Compound  Symmetry  Method  Remark  Formation energy [eV per atom]
orthorhombic CsRbPdH$_{2}$  Cmcm, No. 63  N12  -  -0.09
monoclinic Zr$_{8}$CN$_{2}$  C2/m, No. 12  MS-B86bl  doubtful: it includes the strain energy of another functional's geometry  -0.78
hexagonal Zr$_{3}$Rh$_{2}$PdIn$_{3}$  P$\bar{6}$2m, No. 189  SevenNet-l3i5 (machine-learned potential)  -  -0.65
monoclinic RuBiSb  P2$_{1}$/c, No. 14  r2SCAN meta-GGA  -  -0.10
rhombohedral SrCa$_{2}$Zn$_{2}$Si$_{2}$  R$\bar{3}$m, No. 166  r2SCAN meta-GGA  -  -0.45
Pd2SeS3  P21  DFT-LDA  doubtful: it includes the strain energy of another functional's geometry  -0.34
orthorhombic SrSnZnSb$_{2}$  Cmc2$_{1}$, No. 36  MS-PBEl  doubtful: it includes the strain energy of another functional's geometry  -0.40
orthorhombic AgGaSO  I2$_{1}$2$_{1}$2$_{1}$, No. 24  revTPSS  doubtful: it includes the strain energy of another functional's geometry  -0.76
AlBiS2  P2/c  r2SCAN meta-GGA  -  -0.89
hexagonal Ti$_{2}$Cr$_{2}$AlC$_{3}$  P6$_{3}$/mmc, No. 194  AM05  doubtful: it includes the strain energy of another functional's geometry  -0.57
trigonal MgCd$_{3}$Cu$_{6}$Si$_{2}$  P3m1, No. 156  r2SCAN meta-GGA  -  -0.07
tetragonal LaCoNiP$_{2}$  I$\bar{4}$m2, No. 119  r²SCAN+rVV10  doubtful: it includes the strain energy of another functional's geometry  -1.06
orthorhombic LaLu$_{3}$Ni$_{4}$Sn$_{2}$  Amm2, No. 38  DFT (PBEsol)  -  -0.59
orthorhombic Cu$_{2}$HgGeTe$_{2}$S$_{2}$  Pmn2$_{1}$, No. 31  SG4  doubtful: it includes the strain energy of another functional's geometry  -0.13
monoclinic In$_{4}$Sb$_{4}$Se$_{3}$S  Cm, No. 8  r²SCAN+D3(BJ)  -  -0.43
tetragonal Rh$_{4}$PdGa$_{5}$  P4/mmm, No. 123  r2SCAN meta-GGA  doubtful: it includes the strain energy of another functional's geometry  -0.68
monoclinic W$_{3}$SeO$_{12}$  C2, No. 5  r2SCAN meta-GGA  -  -1.71
K2CdSnS4  I-4  HSE06 hybrid DFT  -  -0.96
rhombohedral Sc$_{3}$RhPt$_{3}$  R$\bar{3}$, No. 148  r²SCAN+SOC  doubtful: it includes the strain energy of another functional's geometry  -1.17
orthorhombic Ni$_{5}$Ru$_{3}$  Amm2, No. 38  WC  doubtful: it includes the strain energy of another functional's geometry  0.12
monoclinic Ag$_{2}$Cu$_{3}$Al$_{2}$  C2/m, No. 12  DFT (PBEsol)  -  -0.14
orthorhombic Ba$_{4}$Pt$_{8}$AsP$_{3}$  C222, No. 21  r²SCAN+D3(BJ)  -  -0.96
ZrIrP  Pnma  DFT (PBEsol)  -  -1.26
hexagonal Hg$_{2}$NI  P6$_{3}$/mmc, No. 194  r2SCAN meta-GGA  -  0.16